Simulation summary

Task: estimate the r2SCAN+rVV10 result for NaSrP (F-43m).
Answer: total magnetic moment per atom 0.0 Bohr magnetons per atom

Task: estimate the DFT (PBE) result for Co$_4$Pt (Pnma, No. 62).
Answer: total magnetic moment per atom 1.5 Bohr magnetons per atom